Computed values

With r²SCAN+U, we obtain for CoMnO3 (R-3) (at 300 K) a phonon frequency below which 50% of the heat is carried of 90 cm^-1 and a phonon frequency below which 90% of the heat is carried of 206 cm^-1.
Calculations on orthorhombic BiCa4NTe (Cmcm) with r²SCAN+rVV10 yield a Ca root mean square displacement (1D RMSD) at 0 K of 0.052 Å, a Bi root mean square displacement (1D RMSD) at 0 K of 0.034 Å, a N root mean square displacement (1D RMSD) at 0 K of 0.059 Å and a Te root mean square displacement (1D RMSD) at 0 K of 0.040 Å.
Calculations on MnTiTeO6 (P-31c) (at 300 K) with r²SCAN+U yield a phonon thermal conductivity (κ_ph) of 5.4 W/m-K, a lattice contribution to thermal conductivity in the isotopically pure limit of 5.5 W/m-K, a κ_lat (grain size 100 nm) of 4.0 W/m-K, a lattice thermal diffusivity of 2.1 mm²/s, a C_V of 2.61 MJ/(m³ K) and a heat-capacity-weighted phonon–phonon linewidth in per cent of frequency of 2.0.
With HSE06, we obtain for the O 1s photoelectron line of trigonal IrNiLaO6 (P312) a binding energy E_B (E_VBM = 0) of 526.56 eV.